Simulation summary

| Formula | Space group | System | Functional | Remark | Result |
|---|---|---|---|---|---|
| orthorhombic HfO2 | #29 | Ag interstitial | DFT-HSE06 | further charges may be stable | (3+/2+) CTL above the VBM 0.71 eV; (3+/2+) CTL below the CBM 5.37 eV; (2+/+) CTL above the VBM 1.25 eV; (2+/+) CTL below the CBM 4.84 eV; (+/−) CTL above the VBM 4.47 eV; (+/−) CTL below the CBM 1.61 eV |
| 4H-SiC | #186 | complex of Al replacing Si and a Si vacancy | DFT-r2SCAN | Al_Si–v_Si(-1) can rearrange into a lower defect; Al_Si–v_Si can rearrange into a lower defect | (−/2−) CTL above the VBM 1.30 eV |